DFT results

compound & case & functional & remark & result \\
\hline
the gas-phase dissociative electron attachment e⁻ + Sn(tBu) → Sn⁻ + tBu & - & B2GP-PLYP-D3(BJ)//ωB97X-D3(BJ) & not checked against measurements & thermochemical onset at 0 K 0.70 eV \\
otherwise H-passivated Si(001)-(2×1) surface & band of the Si-H stretch of SiH bonded to Ge and two Si (one mode per cell) at the reacting site after the step GeH4(g) → GeH3* + H* (at the two atoms of one dimer (bare Si and bare Ge)), 2.4 nm² cell & r2SCAN+rVV10 & not checked against measurements; this method's intensities are noisy on Si and Ge, and weak ones by twofold or more; the product may have lower forms & IR intensity per cell with the field normal to the surface 20 km/mol \\
Ru_6/m-HfO₂(1̄11) (clean surface) & lowest form found, unreacted with the surface & r2SCAN+rVV10 & this method missed its lab check; rests on an intact structure that is metastable against reacting with the surface; the program warned about an electronic state & −E_form per atom of the adsorbed cluster, relative to isolated adatoms (positive = stable) 1.84 eV; energy to remove one atom from the cluster as an isolated adatom 2.34 eV \\
a single Mo adatom on Cu(100) with Ti in a quarter of its top layer & - & transition-state theory on RPBE & not checked against measurements; the adatom is metastable, as it's lower once it enters or rearranges the surface; the added element's arrangement is assumed; the prefactor is assumed, and may be tenfold off; only a scale, as the barrier is under 3 kT & atomic exchange rate per path, adatom with surface atom, at 250 °C 9.7e+11 s⁻¹; atomic exchange rate per path, adatom with surface atom, at 400 °C 2.1e+12 s⁻¹ \\
CH₃CHCH adsorbate on the Ni/Si-terminated NiSi(111) facet & - & rev-vdW-DF2 & - & net Bader charge of the adsorbate -1.76 e; change in work function due to adsorption of one adsorbate per 1.16 nm² -0.36 eV; maximum harmonic vibrational wavenumber of the adsorbate 2997 cm-1 \\
gaseous SiCpCl2 & name: dichloro(cyclopentadienyl)silicon & r2SCAN-D4//ωB97X-D3(BJ) & not checked against measurements & vertical ionisation energy (VIE) 8.42 eV; adiabatic IP 6.45 eV; vertical first electron affinity 1.39 eV; EA_ad 2.46 eV; VDE (anion) 3.21 eV \\
amorphous In-Zn oxide (In:Zn = 1:1) & O atom (bonded to 2 In and 2 Zn; 2.81 Å from the defect) at interstitial H (charge +1; as a hydroxyl; nearest metals In at 2.5 Å, In at 2.6 Å, In at 2.9 Å, In at 3.2 Å and Zn at 3.2 Å) & r²SCAN & such values missed their lab check; a learned potential made the glass; includes a lasting rearrangement of the glass & ¹⁷O quadrupolar coupling constant C_Q -2.08 MHz; quadrupolar asymmetry parameter η_Q 0.74 \\
amorphous 2:2:1 indium-gallium-zinc oxide & 13 non-hydroxyl O atoms (those within 4 Å of the defect) at interstitial H (charge +1; as a hydroxyl; nearest metals Ga at 2.3 Å, Ga at 2.4 Å, Ga at 2.6 Å, Zn at 2.7 Å and In at 2.7 Å) & r²SCAN & not checked against measurements; a learned potential made the glass; without the cell's charged background, about 0.2 eV higher per unit of positive charge & mean initial-state O 1s core-level shift (CLS) in binding energy vs. the same atoms without the defect 0.09 eV \\